DFT results

Q: What does r²SCAN give for hexagonal MgBa2Cl6 in P-62m, No. 189?
A: The theoretical direct gap Eg,dir is 4.082 eV.

Q: What does HSE06 give for Cs2K2Mg4SbP3 in I4mm?
A: The theoretical direct gap Eg,dir is 1.917 eV.